[r2SCAN on HSE06 geometries] 3C-SiC in F-43m, Ni on Si's site, 3C polytype, charge 0, spin 1, about Cs symmetry, nucleus: C with 4 Si at 1.88 to 1.89 Å, 4.76 Å from the atom with the most spin, mean of 4 alike (remark: in a test radical the isotropic part was over 25% off the all-electron value): ¹³C Fermi contact term a = 6.82 MHz, ¹³C anisotropic hyperfine parameter b (A∥ = a + 2b) = 1.40 MHz